Compound	Space group	Case	Theory	Remark	Result
Hf<sub>2</sub>Zr<sub>3</sub>N<sub>5</sub>	I4/mmm, no. 139	(0 0 1) face, 11.3 Å film	PBEsol	-	surface energy σ 1.7 J m⁻²
Sc<sub>3</sub>Al<sub>2</sub>N<sub>5</sub>	R-3m, no. 166	S replacing N (S<sub>N</sub>) (site 3 of 3), 1 in 20	r2SCAN	-	a-axis length 3.095 Å; c 37.83 Å; ⟨d<sub>NN</sub>⟩ (dopant site, 6-fold coordination) 2.347 Å; change in cell volume per atom 2.855 %
HfZr<sub>3</sub>S<sub>8</sub>	-	two-dimensional structure	N12	-	E<sub>vac</sub> − E<sub>CBM</sub> 5.1 eV
Ni<sub>2</sub>AgSn	Ama2, no. 40	(1 0 0) face, 8.8 Å film	HSE06	-	calculated VBM–CBM gap 0.0 eV
SrVP<sub>2</sub>O<sub>8</sub>	C2/m, no. 12	N replacing O (N<sub>O</sub>) (site 2 of 3), 1 in 24	PBEsol	-	total magnetic moment per cell 2 μ_B; largest atomic spin magnetic moment 0.631 μ_B
Ir2Rh3	P21/m	-	r2SCAN	-	N(E) within ~0.2 eV of E<sub>F</sub> 1.093 states/eV per atom
TiCo6Al5	Cmmm	(010) surface, 18.1 Å film	SOGGA	doubtful: it includes the strain energy of another functional's geometry	surface energy σ 2.4 J m⁻²
ScGe<sub>2</sub> (scandium digermanide)	C2/c, no. 15	-	r2SCAN+D3(BJ)-ATM	-	N(E) within ~0.4 eV of E<sub>F</sub> 0.381 states/eV per atom
MnTa2F12	-	sheet	HSE06	-	ionization energy 9.1 eV
La<sub>4</sub>AgAu<sub>3</sub>Si<sub>4</sub>	Imm2, no. 44	-	PET-OMAD-S (machine-learned potential)	doubtful: the cell and its end members may not have kept one structure	energy relative to the composition-weighted average of LaAuSi and LaAgSi in their P63/mmc forms 2.804 meV/atom
InGa<sub>5</sub>Sb<sub>6</sub>	P2, no. 3	Sn replacing Ga (Sn<sub>Ga</sub>) (site 2 of 3), 1 in 10	PBEsol	-	calculated energy gap between occupied and unoccupied states 0.000 eV
ordered In0.2Ga0.2Al0.6As	No. 8	(010) facet, 6.1-Å-thick slab	HSE06	-	E<sub>vac</sub> − E<sub>CBM</sub> 4.7 eV
Mg<sub>2</sub>Ni<sub>3</sub>Si Laves phase	-	neutral Si-on-Ni antisite defect (Si<sub>Ni</sub>), 24-atom cell, from the pure elements	r2SCAN	-	formation energy E<sub>f</sub> 0.5 eV
ZrTiSe<sub>4</sub>	C2/m, no. 12	neutral Se-site vacancy (V<sub>Se</sub>) (next to 2 Ti and 1 Zr), 36-atom cell, from the pure elements	PET-MAD-S 1.6 (machine-learned potential)	doubtful: it includes the strain energy of another functional's geometry	formation energy E<sub>f</sub> 1.7 eV
Zn2In2S5	R3m	Se substituting for S (next to 1 Zn), 1 in 20	r2SCAN+D4	-	substitution energy 0.4 eV
Nb2MoSe2Te4	P3m1	-	HSE06	-	N(E) within ~0.4 eV of E<sub>F</sub> 0.478 states/eV per atom
K<sub>2</sub>BF<sub>6</sub>	Cm, no. 8	-	PBEsol	-	atomic volume 15 Å³ per atom
CoNi<sub>2</sub>Zn	I4/mmm, no. 139	(1 0 0) face, 3.5 Å film	SOGGA	-	work function Φ 4.6 eV
La<sub>12</sub>Y<sub>3</sub>Sc	P4/mmm, no. 123	neutral La self-interstitial (La<sub>i</sub>), 32-atom cell, from the pure elements	PET-MAD-S 1.6 (machine-learned potential)	doubtful: it relaxed to a cell whose proportions differ from the given one's by over 8%	formation energy E<sub>f</sub> 0.7 eV
Y5Ir2	P-1	-	r2SCAN	-	a-axis length 6.545 Å; unit-cell parameter b 7.209 Å; c 8.540 Å
tetragonal barium tungstate	-	Mn replacing W (Mn<sub>W</sub>), 1 in 4	PBEsol	-	calculated max. energy gap near E<sub>F</sub> 1.877 eV; calculated energy gap between occupied and unoccupied states 0.000 eV
Zr<sub>3</sub>Nb<sub>2</sub>Ge<sub>3</sub>	P6<sub>3</sub>/mcm, no. 193	-	r2SCAN	-	a-axis length 7.943 Å; c 5.448 Å
CrPd<sub>12</sub>Sn<sub>3</sub>	P4/mmm, no. 123	neutral Sn-on-Pd antisite defect (Sn<sub>Pd</sub>) (site 3 of 5), 32-atom cell	r2SCAN	-	N(E) within ~0.4 eV of E<sub>F</sub> 0.562 states/eV per atom; spin polarization ratio near the Fermi energy 34.71 %; total magnetic moment per cell 7.601 μ_B; largest atomic spin magnetic moment 3.613 μ_B
orthorhombic TiNiSi	-	neutral Si-site vacancy (V<sub>Si</sub>), 24-atom cell	r2SCAN	-	avg. 1NN radial relaxation around the defect (+ outward, − inward) -0.064 Å; largest displacement of a host atom 0.162 Å
Pd<sub>6</sub>AuIn<sub>8</sub>	R-3, no. 148	neutral Au-on-Pd antisite defect (Au<sub>Pd</sub>), 30-atom cell	HSE06	-	N(E) within ~0.4 eV of E<sub>F</sub> 0.283 states/eV per atom
Y<sub>6</sub>GeTe<sub>3</sub>Se<sub>2</sub>	C2/m, no. 12	-	HSE06	-	N(E) within ~0.4 eV of E<sub>F</sub> 0.348 states/eV per atom
W<sub>5</sub>Mo<sub>3</sub>	R32, no. 155	(10-10) face, 10.2 Å film	HISS	-	work function Φ 4.5 eV
SmS<sub>2</sub> (samarium disulfide)	P2<sub>1</sub>/c, no. 14	-	SevenNet-0 (machine-learned potential)	-	atomic volume 21 Å³ per atom
CuTi<sub>2</sub>Sb<sub>3</sub>	P-4m2, no. 115	As replacing Sb (As<sub>Sb</sub>) (5-fold site), 1 in 12	vdW-DF2	doubtful: it includes the strain energy of another functional's geometry	substitution energy -0.4 eV
MgCd<sub>2</sub>Se<sub>3</sub>	P1, no. 1	Cl replacing Se (Cl<sub>Se</sub>) (site 1 of 6), 1 in 12	r2SCAN+D3(BJ)	doubtful: it includes the strain energy of another functional's geometry	substitution energy 0.8 eV
HfS<sub>3</sub> (hafnium trisulfide)	P2<sub>1</sub>/m, no. 11	Sb replacing S (Sb<sub>S</sub>) (site 3 of 3), 1 in 24	r2SCAN+D3(BJ)-ATM	-	total magnetic moment per cell 1 μ_B; largest atomic spin magnetic moment 0.315 μ_B
Li<sub>2</sub>PbO<sub>3</sub> (lithium metaplumbate)	C2/c, no. 15	-	PBEsol	-	atomic volume 11 Å³ per atom